DFT results

formula  space group  functional  remark  energy of formation [eV per atom]  measured
Cu2HgGeS3Se  Cm  DFT-r2SCAN  -  -0.4  -
Co3PtSe4S4  #12  DFT-HSE06  doubtful: it includes the strain energy of another functional's geometry  -0.3  -
BaMoS4  I41/a  LAK  doubtful: it includes the strain energy of another functional's geometry  -1.3  -
BiCN2F  #63  DFT (LDA)  doubtful: it includes the strain energy of another functional's geometry  -0.6  -
TiCoCuNi  #216  DFT (LDA)  -  -0.1  -
VFe2B4  #71  SevenNet-0 (machine-learned potential)  -  -0.6  -
ZrMoSn2S8  #12  SCAN  doubtful: it includes the strain energy of another functional's geometry  -0.7  -
Au5InS4  #2  DFT-PBEsol  -  -0.1  -
H4SnNCl3  #146  DFT-r2SCAN  -  -0.8  -
Ge2SnSiO8  #44  SevenNet-0+D3(BJ) (machine-learned potential)  -  -2.0  -
KO4Cl  #137  DFT (LDA)  doubtful: it includes the strain energy of another functional's geometry  -0.9  KO4Cl (Pnma): formation enthalpy = -432.8 kJ/mol, or -0.7476 eV/atom (298.15 K)
Fr4ZnP2  R-3m  r²SCAN+SOC  -  -0.5  -